DFT results

DFT-r2SCAN predicts that an In atom (neighbours O at 2.07, 2.15 and 2.23 Å; nearest metal Zn at 3.19 Å; 2.91 Å from the defect) with the most spin in its sphere at an O vacancy holding one H (charge 0; as H on metal; the missing O was bonded to 2 In, 1 Ga and 1 Zn; nearest metals Zn at 2.0 Å, Ga at 2.2 Å, In at 2.6 Å, In at 2.9 Å and Ga at 3.2 Å) in a-InGaZnO4 at a low density of 4.75 g/cm³ (remark: a learned potential made the glass; this form is never the stable one in HSE06) has a s-projected atomic spin population (PAW sphere) of 0.218 electrons, an atomic p spin population (PAW sphere) of 0.089 electrons and a nd↑ − nd↓ in the atom's PAW sphere of -0.001 electrons.

r2SCAN on HSE06 geometries predicts that Ge on Si's site next to interstitial O in α-quartz SiO2 [P3221] (charge +1, spin 1/2, about C1 symmetry, nucleus: Si with 4 O at 1.60 to 1.63 Å, 4.71 Å from the atom with the most spin) has an integrated spin magnetization in the atom's Voronoi volume of 0.001 electrons.

r2SCAN+rVV10 gives centrosymmetric orthorhombic HfO2 (Pbcn) (in-plane lattice fixed to the polar phase's (101) plane at +2% biaxial strain, most stable orientation of this phase) (remark: not checked against measurements) a shortest axis of the pseudocubic unit cell of 4.950 Å, an intermediate pseudocubic lattice constant of 5.119 Å and a maximum pseudocubic lattice parameter of 5.632 Å.

DFT-r2SCAN gives the (11-25)[1-100] symmetric tilt grain boundary in hcp Ru (remark: this method missed its lab check) a grain boundary energy per unit area of 2.145 J/m² and an interfacial excess volume per unit area of 0.32 Å.

RPBE//r2SCAN+rVV10 gives the etch step HF(g) → F (on 2 Mo) + H (on 1 O) (HF splitting its H-F bond, starting over Mo and O) on Mo(110), with half a layer of O in threefold hollows (2×1) (1.12 nm² slab cell) (remark: not checked against measurements) a ΔE‡ relative to the adsorbed state of 0.07 eV, an ETS − E_separated reactants of 0.06 eV and a reverse reaction barrier of 0.38 eV.